Calculated properties

One impact of a neutral 50 eV Ar atom on H-terminated Si(111) with 5.2 H per nm² replaced by F (normally incident, aimed 1.28 Å from F at height 1.6 Å and 1.25 Å from Si at depth 0.1 Å, substrate temperature 0 K, depths relative to the highest substrate atom, negative above it) was studied in r2SCAN molecular dynamics (remark: one trajectory, not a mean), where its distance from the projectile to its nearest atom (at 0.8 fs) equals 3.24 Å, its distance from the projectile to its nearest atom (at 5 fs) equals 2.65 Å, its distance from the projectile to its nearest atom (at 9.2 fs) equals 2.12 Å, its distance from the projectile to its nearest atom (at 13.4 fs) equals 1.71 Å, its distance from the projectile to its nearest atom (at 17.8 fs) equals 1.66 Å and its distance from the projectile to its nearest atom (at 22.5 fs) equals 2.08 Å. One impact of a neutral 25 eV Ar atom on reconstructed clean m-HfO₂(001) surface (normal incidence, impact parameter 1.65 Å to O (0.1 Å below the top) and 1.17 Å to another O (1.7 Å below the top), slab at 0 K, depths below the host's highest atom, negative above it) was studied in r2SCAN molecular dynamics (remark: one trajectory, not a mean), where its distance from the projectile to its nearest atom (at 1.2 fs) equals 3.37 Å, its distance from the projectile to its nearest atom (at 7.1 fs) equals 2.82 Å, its distance from the projectile to its nearest atom (at 13 fs) equals 2.34 Å, its distance from the projectile to its nearest atom (at 19 fs) equals 2.03 Å, its distance from the projectile to its nearest atom (at 25.2 fs) equals 2.05 Å and its distance from the projectile to its nearest atom (at 31.8 fs) equals 1.87 Å.